Within r2SCAN meta-GGA, the (0 1 0) facet of uranium arsenide UAs2 [Pnma, no. 62] (7.6 Å film) is found to have a total magnetic moment per atom of 0.67 Bohr magnetons per atom.
The (1 0 1) facet of Rb2OsCl4Br2 [I4/mmm, no. 139] (11.6 Å film) was studied in DFT (PBEsol), where its total magnetic moment per atom equals 0.22 Bohr magnetons per atom.
Within r2SCAN+rVV10, the strontium copper chromium arsenide SrCuCrAs2 [I-4m2, no. 119] is found to have a total magnetic moment per atom of 0.60 Bohr magnetons per atom.
Within HSEsol, the rubidium copper manganese sulfide RbCuMnS2 [I-4m2, no. 119] is found to have a total magnetic moment per atom of 1.00 Bohr magnetons per atom.
the bismuth manganese selenide BiMnSe3 [P2_1/m, no. 11] was studied in mBEEF, where its total magnetic moment per atom equals 0.73 Bohr magnetons per atom.
Within r2SCAN meta-GGA, WMnNi2 [I4/mmm] is found to have a total magnetic moment per atom of 0.56 Bohr magnetons per atom.
The (1 1 0) facet of manganese cobalt cadmium silicide MnCoCdSi [P4mm, no. 99] (3.9 Å film) was studied in r2SCAN+rVV10, where its total magnetic moment per atom equals 1.25 Bohr magnetons per atom.
Within r2SCAN meta-GGA, the (0 0 1) facet of uranium chromium oxide UCrO4 [P2_1/c, no. 14] (10.7 Å film) (remark: doubtful) is found to have a total magnetic moment per atom of 0.50 Bohr magnetons per atom.
A film, in (110) orientation, of Co2Pt2NiAl intermetallic (about 8 Å thick, with B for the outermost Al) was studied in r2SCAN meta-GGA (remark: doubtful: this method may have relaxed the cell to another structure than the given one), where its total magnetic moment per atom equals 0.72 Bohr magnetons per atom.
Within r2SCAN meta-GGA, the (0 0 1) facet of CuZn2P2O8 [P-1, no. 2] (12.3 Å film) is found to have a total magnetic moment per atom of 0.08 Bohr magnetons per atom.
The (1 1 0) facet of Ru2CoCuAl4 intermetallic [P4mm, no. 99] (4.2 Å film) was studied in HSE06 hybrid DFT (remark: doubtful), where its total magnetic moment per atom equals 0.25 Bohr magnetons per atom.
Within DFT (PBEsol), the (1 1 0) facet of Fe5Co3PdNi intermetallic [P4mm, no. 99] (5.7 Å film) is found to have a total magnetic moment per atom of 2.04 Bohr magnetons per atom.
Within DFT (PBEsol), a film, in (10-10) orientation, of scandium cobalt germanide ScCoGe (about 11 Å thick (on the ordered crystal's own axes), with Ti for the outermost Sc) is found to have a total magnetic moment per atom of 0.12 Bohr magnetons per atom.
Within r2SCAN meta-GGA, the (1 0 1) facet of U2N2Te [I4/mmm, no. 139] (3.7 Å film) is found to have a total magnetic moment per atom of 0.80 Bohr magnetons per atom.
the dysprosium copper antimonide DyCuSb2 [P4/nmm, no. 129] was studied in r2SCAN meta-GGA, where its total magnetic moment per atom equals 1.18 Bohr magnetons per atom.
Within HSE06+D3(BJ), the vanadium chloride VCl3 [C2/m, no. 12] is found to have a total magnetic moment per atom of 0.50 Bohr magnetons per atom.
Within EV93, the (1 0 0) facet of Nd2Fe2O3Se2 [I4/mmm, no. 139] (3.9 Å film) is found to have a total magnetic moment per atom of 1.54 Bohr magnetons per atom.
Within r2SCAN meta-GGA, the (11-20) facet of barium rhodium bismuth oxide BaRhBiO6 [P312, no. 149] (5.4 Å film) is found to have a total magnetic moment per atom of 0.00 Bohr magnetons per atom.
Within r2SCAN meta-GGA, FeCoNiAu3 intermetallic [Pm, no. 6] is found to have a total magnetic moment per atom of 0.96 Bohr magnetons per atom.
The (1 1 0) facet of cobalt gallium germanide Co2GaGe [Fm-3m, no. 225] (8.1 Å film) was studied in HSE06 hybrid DFT, where its total magnetic moment per atom equals 0.67 Bohr magnetons per atom.
The (1 1 0) facet of hafnium molybdenum oxide HfMoO4 [I4_1/amd, no. 141] (5.3 Å film) was studied in DFT (PBEsol) (remark: doubtful: two programs disagree under PBEsol), where its total magnetic moment per atom equals 0.33 Bohr magnetons per atom.
A sheet of CrSCl [Pmmn] (1 layer) was studied in vdW-DF, where its total magnetic moment per atom equals 1.00 Bohr magnetons per atom.
Within r2SCAN meta-GGA, the potassium cobalt chloride KCoCl3 [P6_3/mmc, no. 194] is found to have a total magnetic moment per atom of 0.60 Bohr magnetons per atom.
Within DFT (PBEsol), the (1 0 0) facet of Fr2MoOCl5 [I4mm, no. 107] (3.6 Å film) is found to have a total magnetic moment per atom of 0.11 Bohr magnetons per atom.